Pd₃Be (space group Cmcm, orthorhombic), (101)-oriented single crystal, current direction [10-1], completely diffuse boundary scattering at the surfaces by r2SCAN + a Boltzmann size-effect model (remark: not checked against measurements; its bulk resistivity comes from a calculation that missed its lab check) → 295 K resistivity of a square nanowire, 5 nm × 5 nm cross-section 29.5 micro-ohm cm, 295 K resistivity of a square nanowire, 10 nm × 10 nm cross-section 19.8 micro-ohm cm, 295 K resistivity of a square nanowire, 20 nm × 20 nm cross-section 14.0 micro-ohm cm
TaIr (space group Pmma, orthorhombic), (101)-oriented single crystal, current direction [010], completely diffuse boundary scattering at the surfaces by PBEsol + a Boltzmann size-effect model (remark: not checked against measurements; its bulk resistivity comes from a calculation that missed its lab check; the lattice has imaginary phonons at 295 K in one or more functionals) → 295 K resistivity of a square nanowire, 5 nm × 5 nm cross-section 33.1 micro-ohm cm, 295 K resistivity of a square nanowire, 10 nm × 10 nm cross-section 29.2 micro-ohm cm, 295 K resistivity of a square nanowire, 20 nm × 20 nm cross-section 27.2 micro-ohm cm
Ca2Pt2Cd (space group Immm), (010) top surface, current along [100], single crystal with fully diffuse surfaces by r2SCAN + a Boltzmann size-effect model (remark: not checked against measurements; its bulk resistivity comes from a calculation that missed its lab check) → 295 K resistivity of a square nanowire, 5 nm × 5 nm cross-section 26.4 micro-ohm cm, 295 K resistivity of a square nanowire, 10 nm × 10 nm cross-section 17.4 micro-ohm cm, 295 K resistivity of a square nanowire, 20 nm × 20 nm cross-section 12.9 micro-ohm cm
Lu2Ni2In (space group Cmmm), averaged over orientations, single crystal with fully diffuse surfaces, with the a axis shorter than b by RPBE + a Boltzmann size-effect model (remark: not checked against measurements; its bulk resistivity comes from a calculation that missed its lab check) → 295 K resistivity of a square nanowire, 5 nm × 5 nm cross-section 54.7 micro-ohm cm, 295 K resistivity of a square nanowire, 10 nm × 10 nm cross-section 36.4 micro-ohm cm, 295 K resistivity of a square nanowire, 20 nm × 20 nm cross-section 27.3 micro-ohm cm, 295 K resistivity of a square nanowire, 50 nm × 50 nm cross-section 22.1 micro-ohm cm